Simulation summary

| Compound | Space group | Case | Functional | Remark | Result |
|---|---|---|---|---|---|
| product complex for the gas-phase ligand-exchange reaction Rh(CH₂CHCH₂)₃ + SiH₂Cl₂ → RhH(CH₂CHCH₂)₂ + SiHCl₂CH₂CHCH₂ | - | singlet | PW6B95-D3(BJ)//ωB97X-D3(BJ) | not checked against measurements | enthalpy minus the summed enthalpies of the isolated reactants, all at 298 K -56.3 kJ/mol |
| interstitial H in amorphous In-Ga-O with an In/Ga atomic ratio of 1/1 | - | 180-atom sample no. 4 | r²SCAN + transition-state theory | a learned potential made the glass; the activation energy is too high, to judge by measurements | log10 D (cm²/s) at 100 °C, EF at the CBM, with trapping in charge state -1 -18.0; log10 D (cm²/s) at 200 °C, EF at the CBM, with trapping in charge state -1 -14.5; log10 D (cm²/s) at 300 °C, EF at the CBM, with trapping in charge state -1 -12.2; log10 D (cm²/s) at 400 °C, EF at the CBM, with trapping in charge state -1 -10.7 |
| α-cristobalite SiO2(101) with 4.9 single silanols per nm² | - | etch step (*O)Si(OH)3 + H2O(g) → *OH + Si(OH)4(g) (H2O breaking the last Si-O back bond; once the site has reacted with 2 H2O), 1.63 nm² cell | HSE06-D3(BJ)//r²SCAN+rVV10 | - | calculated thin-slab bandgap (before the etch step, surface states included) 7.71 eV; slab HOMO energy vs. vacuum before the reaction step -9.18 eV; lowest unoccupied orbital energy of the initial slab on the absolute vacuum scale -1.47 eV; calculated energy gap Eg of the thin slab with its surface states at the transition state 7.10 eV; calculated band gap Eg of the thin slab after reaction (surface states included, any gas-phase product removed) 7.46 eV; highest occupied orbital energy ε_HOMO of the slab relative to E_vac (post-step, any volatile product removed) -8.79 eV |
| gaseous RuCl2(NH2)⁻ | - | triplet, anion of: amidodichlororuthenium | PBE0-D3(BJ)//ωB97X-D3(BJ) | - | electronic spin-state splitting E_quintet − E_triplet 0.15 eV |
| Al₃Ti | I4/mmm | D022 structure | RPBE on rescaled r²SCAN geometries | not checked against measurements | bulk Sharvin conductance per unit area in the [111̄] direction at 300 K 0.503 ×10¹⁵ S/m² |
| gaseous Ti(NEt2)⁺ | - | rearranged, cation of: (diethylamido)titanium | ωB97M-V//ωB97X-D3(BJ) | - | ground-state spin multiplicity (2S + 1) 3 |
| Ga₂O₃ in the amorphous state | - | Ga atom (neighbours O at 1.86, 1.91, 1.92, 1.92 and 2.09 Å; nearest metal Ga at 2.85 Å; 3.89 Å from the defect) at an O vacancy (charge +1; the missing O was bonded to 3 Ga; nearest metals Ga at 1.6 Å, Ga at 2.8 Å, Ga at 2.9 Å, Ga at 3.2 Å and Ga at 3.3 Å) | r²SCAN | not checked against measurements; a learned potential made the glass; this method's Ga and In couplings were 30 to 70% too small in two measured radicals; the isotropic part lacks core polarization; this form is never the stable one in HSE06 | a_iso for ⁶⁹Ga 29.8 MHz; principal value of A(⁶⁹Ga) with the smallest magnitude 29.1 MHz; ⁶⁹Ga hyperfine tensor eigenvalue of second-largest magnitude 29.6 MHz; gallium-69 principal hyperfine parameter A of largest magnitude 30.6 MHz |
| decomposition step of surface-bound cyclic CH₂CH₂CH₂CH₂CH₂CH₂CH₂CH₂ to cyclic CH₂CH₂CH₂CH₂CH₂CH₂CH₂CH plus adsorbed H on Rh(211) | - | - | RPBE//rev-vdW-DF2 | the reactant is unbound in this method, so this means little | intrinsic activation energy of the surface step, from the adsorbed reactant 0.55 eV |
| wurtzite AlN co-doped with Ca (16.7% of cation sites) and Ti (16.7% of cation sites) | - | (0001) film at +2% biaxial strain, one quasi-random Al32Ca8Ti8N48 cell | LDA | the same calculation in r2SCAN+rVV10 missed its lab check | high-frequency relative permittivity ε∞ perpendicular to c 5.67; ε∞,∥ 5.94 |
| amorphous Si3N4 with 4.3 NH2 and 4.3 NH per nm² | - | reaction NH2* + aniline → NHPh* + NH3 (surface group's replacement), 1.16 nm² cell | RPBE//r²SCAN+rVV10 | not checked against measurements; its edge-sharing tetrahedra may be unusually reactive; one patch of a glass that a learned potential made | ΔE_rxn (separated reactants → separated products) 0.14 eV; pre-desorption reaction energy E_rxn (vs. separated reactants) 0.05 eV; desorption energy E_des of the gaseous product 0.09 eV |
| diamond cubic Si | - | platinum–carbon complex (Pt_Si–Cᵢ), charge +1, spin 1/2, about Cs symmetry, nucleus: Si with 1 C at 1.81 Å, 3 Si at 2.34 to 2.44 Å and 1 Pt at 2.45 Å, 1.81 Å from the atom with the most spin | DD-PBE0 on HSE06 geometries | - | Voronoi atomic spin population ρ 0.016 electrons |
| corundum (Al₂O₃) | - | substitutional scandium on the aluminum site | r²SCAN | this charge state isn't settled | shortest Sc–O separation, defect charge +1 1.97 Å; Sc off-site displacement, q = +1 0.13 Å |
| amorphous InGaZnO4 | - | O atom (bonded to 1 Ga and 3 Zn; 3.41 Å from the defect) at interstitial H (charge -1; as a hydroxyl; nearest metals Zn at 2.5 Å, Zn at 2.5 Å, Ga at 2.7 Å, In at 2.9 Å and Ga at 3.0 Å) | r²SCAN | such values missed their lab check; a learned potential made the glass; it may ionize in a larger cell; metals trap two of the electrons, and in HSE06 such forms are almost never as stable as charge +1 | ¹⁷O QCC (C_Q) -2.13 MHz; quadrupolar asymmetry 0.83 |
| pristine Co(0001) | - | ordered monolayer of the sulfonic acid C4H10O3S (R-SO3H → RSO3* + ½ H2, R = butyl), 3.17 molecules per nm², 1 per cell | rev-vdW-DF2 | not checked against measurements | reaction energy per molecule relative to the uncoated surface and gas-phase molecules (negative = favorable) -1.57 eV; reaction energy per unit area relative to the uncoated surface and gas-phase molecules (negative = favorable) -5.0 eV/nm²; work function Φ of the uncoated substrate 5.23 eV |
| GeH₄ adsorbate on a clean MgO(100) substrate | - | coverage 0.71 per nm², intact | RPBE-D3//r²SCAN+rVV10 | not checked against measurements | energy of adsorption, negative when adsorption is favorable -0.43 eV |
| polar orthorhombic (Pca21) HfO2 with Al on 6.25% of the cation sites and compensating vacancies on 1.56% of the O sites, with the dopants filling adjacent cation planes in turn, normal to the polar phase's c axis | - | stress-free, Hf30Al2O63 cell, single domain, axis 1 the long one and 3 along the polarization as counted from fluorite | r²SCAN | not checked against measurements | piezoelectric constant e33 -1.56 C/m2; piezoelectric constant e31 -2.56 C/m2; piezoelectric constant e32 -1.46 C/m2; piezoelectric constant e15 -0.49 C/m2; piezoelectric constant e24 0.50 C/m2 |